DFT results

AlB2-type tantalum diboride, uniaxially strained by -2.4% along [112̄0]
functional: DFT (PBEsol)
electron-phonon coupling constant λ: 0.847
electrons' mean free path at 300 K: 6.623 nm

rock salt lithium bromide, at a pressure of 15 GPa
functional: DFT (PBE)
computed band gap: 5.72 eV
experimental value: LiBr (NaCl structure, Fm-3m) at ambient pressure: band gap 7.6 eV

Cu₂GeZn [Fm3̄m, no. 225]
functional: MS2
density of states within about 0.2 eV of the Fermi level: 0.322 states/eV per atom
mean Fermi velocity: 8.484 10⁵ m/s

MgSe₂Zn [R3̄m, no. 166], (0001) in-plane biaxial strain of -1%
functional: HSEsol
computed smallest direct gap: 1.541 eV

MoNTi [P3m1, no. 156]
functional: DFT (PBEsol)
lowest optical phonon at the zone centre (negative if imaginary): 200.1 cm⁻¹
resistivity from phonons at 300 K (in the basal plane): 16.89 μΩ cm
resistivity from phonons at 300 K (along c): 14.30 μΩ cm
electron-phonon coupling constant λ: 0.365
electrons' mean free path at 300 K: 7.532 nm

Si₂TaTi [P4/mmm, no. 123]
functional: DFT (PBEsol)
density: 7.252 g/cm³
mean distance to the nearest neighbour: 2.532 Å
lattice constant a: 3.590 Å
lattice constant c: 5.064 Å
mean distance from the Si site to its 6 nearest neighbours: 2.536 Å

LiNa₇Se₄ [P4̄3m, no. 215]
functional: DFT (PBEsol)
volume: 24.9 Å³/atom

tungsten, (111) plane strained biaxially by +2%, remaining dimensions unchanged
functional: EAM (force field)
energy relative to the unstrained cell: 27.66 meV/atom
mean in-plane stress, positive in tension: 14.31 GPa

L12 HfIr₃, (001) in-plane biaxial strain of +1.2%
functional: DFT (PBEsol)
phonon-limited resistivity at 300 K: 10.6 μΩ cm

TiMoC [R3m]
functional: SevenNet-l3i5 (machine-learned potential)
lowest optical phonon at the zone centre (negative if imaginary): 206.4 cm⁻¹

Cu₂PtRh [I4̄m2, no. 119]
functional: MACE-MPA-0 (machine-learned potential)
elastic constant C44: 88.81 GPa
Poisson's ratio (Hill average): 0.344
longitudinal speed of sound in a polycrystal: 4.459 km/s
transverse speed of sound in a polycrystal: 2.174 km/s
elastic Debye temperature: 305.2 K

B20 PtAl [P213]
functional: DFT (PBEsol)
Poisson's ratio (Hill average): 0.324
longitudinal speed of sound in a polycrystal: 4.940 km/s
transverse speed of sound in a polycrystal: 2.519 km/s
elastic Debye temperature: 345.3 K

BiFeNb [F4̄3m, no. 216], at the lattice parameters of NbFeSb
functional: DFT-LDA
computed smallest direct gap: 1.486 eV

Mo2SbP [P-6m2]
functional: DFT (r2SCAN)
elastic Debye temperature: 453.6 K

C₂GeSi [P4̄m2, no. 115]
functional: vdW-DF-cx
hole mass (harmonic mean over directions): 0.407 m_e

CuAu-ordered AlAs₂Ga, (110) in-plane biaxial strain of +2.4%
functional: GFN1-xTB (tight binding)
volume: 23.3 Å³/atom